DFT results

Compound & Space group & Case & Theory & Remark & Result \\
\hline
HfO$_{2}$ with an interfacial layer of SiO$_{2}$ on Si$_{0.75}$Ge$_{0.25}$(001) strained to match silicon & - & Si atom (bonded to 3 Si at 2.36 to 2.39 Å and 1 Ge at 2.48 Å; 3.7 Å from the defect's centre; 7.4 Å into the Si0.75Ge0.25 from the Si0.75Ge0.25/SiO2 interface at the channel's upper face) at a Si vacancy (charge -1; spin moment 1 μB; 7.3 Å into the Si0.75Ge0.25 from the Si0.75Ge0.25/SiO2 interface at the channel's upper face) in a stack & HSE06 ΔSCF & atoms' shifts narrowly missed their lab check; one small model of the interface; the alloy is an ordered stand-in; the mean of any spin-split line; the frozen core made Si's shifts 12% too large in test molecules & Si 2p CLS vs. the mean BE in the defect-free Si$_{0.75}$Ge$_{0.25}$ interior -0.39 eV \\
Si(111)–SiO$_{2}$ interface model 2 & - & Si atom (bonded to 3 O at 1.61 to 1.63 Å and 1 Si at 2.34 Å; 4.0 Å from the defect's centre; 0.6 Å into the amorphous SiO2 from the interface) at a Si dangling bond (backed by three O) (charge 0; spin moment 1 μB; 1.2 Å into the amorphous SiO2 from the interface) in a stack & PBEsol ΔSCF on HSE06 geometries & atoms' shifts narrowly missed their lab check; one small model of the interface; the mean of any spin-split line; the frozen core made Si's shifts 12% too large in test molecules; includes this model's interface dipole & binding-energy shift of the Si 2p photoemission line from its mean position in the defect-free Si interior 2.35 eV \\
SiO$_{2}$/4H-SiC(11$\bar{2}$0) stack & - & Si atom (bonded to 2 O at 1.62 Å and 2 C at 1.78 to 1.91 Å; 2.6 Å from the defect's centre; 0.2 Å into the amorphous SiO2 from the interface) at Si on C's site (charge 0; 2.0 Å into the 4H-SiC from the interface) in a stack & r2SCAN ΔSCF on HSE06 geometries & atoms' shifts narrowly missed their lab check; one small model of the interface; the frozen core made Si's shifts 12% too large in test molecules & Si 2p chemical shift relative to the same atom in the absence of the defect 0.17 eV \\
HfO$_{2}$/Si(001) interface & - & Si atom (bonded to 4 Si at 2.41 to 2.54 Å; 0.8 Å from the defect's centre; 4.0 Å into the Si from the interface) at a Si vacancy (charge -1; spin moment 1 μB; 4.6 Å into the Si from the interface) in a stack & HSE06 ΔSCF & atoms' shifts narrowly missed their lab check; one small model of the interface; the mean of any spin-split line; atoms move off their sites; the frozen core made Si's shifts 12% too large in test molecules & Si 2p chemical shift relative to the same atom in the absence of the defect 0.46 eV \\
amorphous SiO$_{2}$/monolayer MoS$_{2}$ stack & - & Si atom (bonded to 3 O at 1.63 to 1.65 Å and 1 Si at 2.43 Å; 1.4 Å from the defect's centre; 7.1 Å into the amorphous SiO2 from the interface) at an O vacancy (charge 0; 7.6 Å into the amorphous SiO2 from the interface) in a stack & r2SCAN ΔSCF on HSE06+D3(BJ) geometries & atoms' shifts narrowly missed their lab check; one small model of the interface; the frozen core made Si's shifts 12% too large in test molecules & Si 2p chemical shift relative to the same atom in the absence of the defect -0.70 eV \\
pseudomorphic Si0.5Ge0.5 on Si(001) & - & Si atom (bonded to 4 Si at 2.34 to 2.35 Å; 2.6 Å from the defect's centre; 7.5 Å into the Si from the interface) at interstitial H (charge -1; 7.3 Å into the Si from the interface) in a stack & r2SCAN ΔSCF on HSE06 geometries & atoms' shifts narrowly missed their lab check; one small model of the interface; the frozen core made Si's shifts 12% too large in test molecules & Si 2p chemical shift relative to the same atom in the absence of the defect -0.49 eV \\
2H-AlN & - & silicon-germanium pair (Si$_\text{Al}$–Ge$_\text{Al}$), charge 0, atom: Si with 4 N at 1.70 to 1.80 Å, part of the defect & HSE06 ΔSCF on r2SCAN geometries & such values missed their lab check; the frozen core may make Si's shifts 10 to 20% too large & Si 2p BE shift referenced to the silicon-on-aluminum defect with charge +1 -0.84 eV \\
beta-Ga2O3 & C2/m & Be on Ga's site next to Si on Ga's site, charge 0, on the Ga site with 4 O at 1.84 to 1.87 Å, atom: Si with 4 O at 1.64 to 1.67 Å, part of the defect & HSE06 ΔSCF on r2SCAN geometries & such values missed their lab check; the frozen core may make Si's shifts 10 to 20% too large & Si 2p BE shift referenced to the silicon-on-gallium defect with charge +1 -0.42 eV \\
a-HfO$_{2}$-coated a-SiO$_{2}$ & - & Si atom (bonded to 4 O at 1.58 to 1.77 Å; 2.4 Å from the defect's centre; 5.3 Å into the amorphous SiO2 from the other interface) at interstitial H (charge +1; 5.7 Å into the amorphous SiO2 from the interface) in a stack & PBEsol ΔSCF on HSE06 geometries & atoms' shifts narrowly missed their lab check; one small model of the interface; the frozen core made Si's shifts 12% too large in test molecules & Si 2p binding energy shift relative to the average inside the defect-free amorphous SiO$_{2}$ 1.61 eV; initial-state component of the Si 2p binding-energy shift, referenced to the average peak position inside the pristine a-SiO$_{2}$ 1.64 eV; core-hole relaxation contribution to the Si 2p chemical shift vs. the defect-free a-SiO$_{2}$ interior average -0.03 eV \\
Si$_{3}$N$_{4}$/Si(001) interface & - & Si atom (bonded to 3 N at 1.71 to 1.80 Å and 1 Si at 2.26 Å; 2.3 Å from the defect's centre; 3.6 Å into the amorphous Si3N4 from the interface) at an N vacancy (charge -1; 3.2 Å into the amorphous Si3N4 from the interface) in a stack & r2SCAN ΔSCF on HSE06 geometries & atoms' shifts narrowly missed their lab check; one small model of the interface; the frozen core made Si's shifts 12% too large in test molecules; includes this model's interface dipole & binding-energy shift of the Si 2p photoemission line from its mean position in the defect-free Si interior 1.28 eV \\
Si$_{3}$N$_{4}$/Al$_{0.25}$Ga$_{0.75}$N system (polar Al$_{0.25}$Ga$_{0.75}$N orientations) & - & Si atom (bonded to 3 N at 1.70 to 1.77 Å and 1 Se at 2.30 Å; bonded to the added Se; 2.1 Å into the amorphous Si3N4 from the interface at the metal face (0001) of Al0.25Ga0.75N) at an N dangling bond (backed by two Si and one Al) with Se in place of the N (charge +2; 1.4 Å into the amorphous Si3N4 from the interface at the metal face (0001) of Al0.25Ga0.75N) in a stack & PBEsol ΔSCF on HSE06 geometries & atoms' shifts narrowly missed their lab check; one small model of the interface; includes a wider rearrangement of the stack; its carriers may lie in a trap of the stack's own; a bond of the stack has broken; the frozen core made Si's shifts 12% too large in test molecules & Si 2p chemical shift relative to the same atom in the absence of the defect 0.31 eV; initial-state component of the Si 2p CLS vs. the same atom in the defect-free cell 0.54 eV; final-state relaxation contribution to the Si 2p BE shift vs. the same atom with no defect -0.23 eV \\
SiO$_{2}$ on Si$_{0.75}$Ge$_{0.25}$(001) pseudomorphic to Si & - & Si atom (bonded to 3 Si at 2.37 to 2.38 Å; 3.8 Å from the defect's centre; 1.7 Å into the Si0.75Ge0.25 from the interface) at a Si vacancy (charge 0; 2.0 Å into the Si0.75Ge0.25 from the interface) in a stack & HSE06 ΔSCF & atoms' shifts narrowly missed their lab check; one small model of the interface; the alloy is an ordered stand-in; atoms move off their sites; the frozen core made Si's shifts 12% too large in test molecules & Si 2p chemical shift relative to the same atom in the absence of the defect -0.79 eV \\
(001) silicon with ZrO$_{2}$ over an interlayer of SiO$_{2}$ & - & Si atom (bonded to 2 O at 1.63 to 1.64 Å and 2 Si at 2.32 to 2.36 Å; 5.8 Å from the defect's centre; 0.5 Å into the Si from the Si/SiO2 interface at the channel's upper face) at interstitial H (charge -1; 2.8 Å into the amorphous SiO2 from the Si/SiO2 interface at the channel's upper face) in a stack & PBEsol ΔSCF on HSE06 geometries & atoms' shifts narrowly missed their lab check; one small model of the interface; atoms move off their sites; the frozen core made Si's shifts 12% too large in test molecules & binding-energy shift of the Si 2p photoemission line from its mean position in the defect-free Si interior 1.48 eV; Si 2p core-level shift in the initial-state approximation, relative to the average for atoms inside the silicon in the absence of the defect 0.78 eV; Si 2p final-state shift, referenced to the mean peak position in the interior of the pristine Si 0.70 eV \\
SiO2 on the polar faces of GaN & - & Si atom (bonded to 1 H at 1.48 Å and 3 O at 1.62 to 1.63 Å; 2.6 Å from the defect's centre; 2.3 Å into the amorphous SiO2 from the interface at the Ga face (0001) of GaN) at an O vacancy (charge +2; 2.5 Å into the amorphous SiO2 from the interface at the Ga face (0001) of GaN) in a stack & PBEsol ΔSCF on HSE06 geometries & atoms' shifts narrowly missed their lab check; one small model of the interface; a bond of the stack has broken; this charge may be bound only by the small cell; the frozen core made Si's shifts 12% too large in test molecules & Si 2p binding energy shift relative to the average inside the defect-free amorphous SiO$_{2}$ -0.31 eV; initial-state component of the Si 2p binding-energy shift, referenced to the average peak position inside the pristine a-SiO$_{2}$ 0.07 eV; core-hole relaxation contribution to the Si 2p chemical shift vs. the defect-free a-SiO$_{2}$ interior average -0.38 eV \\
4H-SiC & P63mc & N on C's site next to S on C's site, 4H polytype, charge +1, on the C site with 4 Si at 1.88 to 1.90 Å and the C site with 4 Si at 1.89 Å, atom: Si with 2 C at 1.85 to 1.86 Å, 1 N at 1.87 Å, 3 Si at 2.40 to 2.58 Å and 1 S at 2.48 Å, 1.9 Å from the defect & HSE06 ΔSCF on r2SCAN geometries & such values missed their lab check; the frozen core may make Si's shifts 10 to 20% too large & Si 2p core-level shift relative to the same site in the perfect crystal 0.02 eV; Si 2p core-level shift with respect to the site-averaged pristine bulk value 0.00 eV \\
SiO$_{2}$ with an underlying Si$_{3}$N$_{4}$ layer & - & Si atom (bonded to 1 O at 1.79 Å and 4 N at 1.79 to 2.00 Å; bonded to the added O; 3.2 Å into the amorphous Si3N4 from the interface) at interstitial O (charge -2; 2.6 Å into the amorphous Si3N4 from the interface) in a stack & HSE06 ΔSCF & atoms' shifts narrowly missed their lab check; one small model of the interface; the frozen core made Si's shifts 12% too large in test molecules & Si 2p binding energy shift relative to the average inside the defect-free amorphous Si$_{3}$N$_{4}$ -0.63 eV \\
a-Al$_{2}$O$_{3}$-coated a-SiO$_{2}$ & - & Si atom (bonded to 4 O at 1.61 to 1.66 Å; bonded to the added O; 1.7 Å into the amorphous SiO2 from the interface) at interstitial O (charge -2; 0.4 Å into the amorphous SiO2 from the interface) in a stack & PBEsol ΔSCF on HSE06 geometries & atoms' shifts narrowly missed their lab check; one small model of the interface; includes a wider rearrangement of the stack; atoms move off their sites; a lower structure may be missing; the frozen core made Si's shifts 12% too large in test molecules & Si 2p chemical shift relative to the same atom in the absence of the defect -0.76 eV; initial-state component of the Si 2p CLS vs. the same atom in the defect-free cell -0.73 eV; final-state relaxation contribution to the Si 2p BE shift vs. the same atom with no defect -0.03 eV \\
Si$_{3}$N$_{4}$/GaN system (polar GaN orientations) & - & Si atom (bonded to 4 N at 1.72 to 1.82 Å; 3.0 Å from the defect's centre; 4.1 Å into the amorphous Si3N4 from the interface at the Ga face (0001) of GaN) at an N vacancy (charge +3; 5.1 Å into the amorphous Si3N4 from the interface at the Ga face (0001) of GaN) in a stack & PBEsol ΔSCF on HSE06 geometries & atoms' shifts narrowly missed their lab check; one small model of the interface; includes a wider rearrangement of the stack; a lower structure may be missing; the frozen core made Si's shifts 12% too large in test molecules & Si 2p binding energy shift relative to the average inside the defect-free amorphous Si$_{3}$N$_{4}$ 1.22 eV; initial-state component of the Si 2p binding-energy shift, referenced to the average peak position inside the pristine a-Si$_{3}$N$_{4}$ 1.30 eV; core-hole relaxation contribution to the Si 2p chemical shift vs. the defect-free a-Si$_{3}$N$_{4}$ interior average -0.08 eV \\
Si$_{4}$O$_{5}$N$_{2}$/Si(001) interface & - & Si atom (bonded to 2 N at 1.80 to 1.88 Å and 2 Si at 2.40 to 2.51 Å; 1.6 Å from the defect's centre; 1.5 Å into the amorphous Si4O5N2 from the interface) at an N vacancy (charge 0; spin moment 1 μB; 1.6 Å into the amorphous Si4O5N2 from the interface) in a stack & r2SCAN ΔSCF on HSE06 geometries & atoms' shifts narrowly missed their lab check; one small model of the interface; the mean of any spin-split line; the carrier is trapped on other atoms nearby; the frozen core made Si's shifts 12% too large in test molecules & Si 2p chemical shift relative to the same atom in the absence of the defect -0.30 eV \\